First-principles data

formula  space group  functional  atomic volume [A^3/atom]
In2AsSb  P4/nmm  r2SCAN+D3(BJ)  26
TaNbVO6  Cm, No. 8  HSE06  13